First-principles data

When Ag₂ZnGeTe₄ in I4̄ is calculated with r2SCAN+rVV10, the shortest Ge–Te distance is 2.61 Å, the shortest Zn–Te distance is 2.63 Å and the shortest Ag–Te distance is 2.75 Å.
When MnGa2Se4 in I-42m (at 600 K) is calculated with r²SCAN, the a-axis lattice thermal conductivity of a single 100 nm grain is 3.3 W m-1 K-1, the κL along b in a single 100 nm grain is 3.3 W m-1 K-1 and the grain-interior phonon thermal conductivity parallel to c at 100 nm grain size is 1.5 W m-1 K-1.
We ran r2SCAN+rVV10 on 1T-HfS₂ in P3̄m1 (temperature: 300 K) and found that its cubic anharmonic force as a percentage of the harmonic force at classical thermal displacements is 17, its percentage share of four-phonon interactions in the scattering of heat-conducting phonons is 6 and its tunnelling contribution as a percentage of thermal conductivity is 1.
We ran HSE06+SOC on positive charge carriers (holes) in Sr₄Al₆CrO₁₆ in I4̄m2 and found that its absolute Seebeck coefficient S(T = 900 K) at doping level N = 1e+18 cm⁻³ is 706 μV K⁻¹, its absolute Seebeck coefficient S(T = 900 K) at doping level N = 1e+19 cm⁻³ is 508 μV K⁻¹, its absolute Seebeck coefficient S(T = 900 K) at doping level N = 1e+20 cm⁻³ is 311 μV K⁻¹ and its absolute Seebeck coefficient S(T = 900 K) at doping level N = 1e+21 cm⁻³ is 124 μV K⁻¹.
We ran r²SCAN on Cu₃MoS₄ in P4̄3m (temperature: 600 K) and found that its 50% quantile of the κL-weighted phonon frequency distribution is 37 cm^-1 and its 90% quantile of the κL-weighted phonon frequency distribution is 80 cm^-1.
We ran r2SCAN+U on Ni₂V₂O₇ in P2₁/c (temperature: 300 K) and found that its wavenumber below which modes carry 50% of the heat in a polycrystal with 100 nm grains is 81 cm^-1 and its wavenumber below which modes carry 90% of the heat in a polycrystal with 100 nm grains is 159 cm^-1.
When NiGa₂Te₄ in P1 (temperature: 300 K) is calculated with r2SCAN+rVV10, the a-axis lattice thermal conductivity of a single 100 nm grain is 1.6 W m-1 K-1, the κL along b in a single 100 nm grain is 1.7 W m-1 K-1 and the grain-interior phonon thermal conductivity parallel to c at 100 nm grain size is 2.0 W m-1 K-1.
When W3MoTe2Se6 in P-6m2 (at 300 K) is calculated with r2SCAN+rVV10, the κ_lat (a axis) is 44 W m-1 K-1, the κL,b is 44 W m-1 K-1 and the lattice part of the thermal conductivity along c is 0.83 W m-1 K-1.